DFT results

| Crystal | Space group | Case | Method | Number of surviving B vacancies | Number of surviving N vacancies | Final N_int + N_off-site + N_antisite | Number of same-species replacements | Final displacement of the primary knock-on atom [angstrom] |
|---|---|---|---|---|---|---|---|---|
| cubic BN (boron nitride) | F-43m | primary knock-on boron atom, PKA bonded to 4 N, 184-atom supercell, T = 0 K, recoil about 3° off [-1-1-1] and 68° from the direction to a bonded neighbor, impact parameter 0.2 Å with the N atom 4.7 Å ahead, single trajectory at a PKA energy of 61.6 eV | r²SCAN molecular dynamics | 1 | 0.00 | 1 | 0.00 | 0.0 |